Simulation summary

crystal, space group, theory, result
Ca2Au3Sn5 intermetallic, "Cmc21, orthorhombic", DFT (r2SCAN), Ca 3d partial density of states at the Fermi level per eV per Ca atom 0.24; Au 5d partial density of states at the Fermi level per eV per Au atom 0.088; Sn 5s partial density of states at the Fermi level per eV per Sn atom 0.093; Sn 5p partial density of states at the Fermi level per eV per Sn atom 0.37
Sc2La2Ge2O, "I4/mmm, tetragonal", DFT (r2SCAN), La 5d partial density of states at the Fermi level per eV per La atom 0.42; La 4f partial density of states at the Fermi level per eV per La atom 0.073; Sc 3d partial density of states at the Fermi level per eV per Sc atom 0.67; Ge 4s partial density of states at the Fermi level per eV per Ge atom 0.006; Ge 4p partial density of states at the Fermi level per eV per Ge atom 0.13; O 2p partial density of states at the Fermi level per eV per O atom 0.028
Sc3FeB7 (scandium iron boride), "Cmcm, orthorhombic", DFT (r2SCAN), Sc 3d partial density of states at the Fermi level per eV per Sc atom 0.48; Fe 3d partial density of states at the Fermi level per eV per Fe atom 0.61; B 2p partial density of states at the Fermi level per eV per B atom 0.069
PtLaBN, "P4/nmm, tetragonal", DFT (r2SCAN), La 5d partial density of states at the Fermi level per eV per La atom 0.42; La 4f partial density of states at the Fermi level per eV per La atom 0.093; Pt 5d partial density of states at the Fermi level per eV per Pt atom 0.18; B 2p partial density of states at the Fermi level per eV per B atom 0.20; N 2p partial density of states at the Fermi level per eV per N atom 0.11